Calculated properties

θ-CuAl2 with W substituted on Al sites at the (112)[1-10] symmetric tilt grain boundary, one solute atom per 0.83 nm² by RPBE (remark: not checked against measurements) => segregation energy at the most stable site, relative to a substitutional site in bulk CuAl2 (negative = favorable segregation) -0.61 eV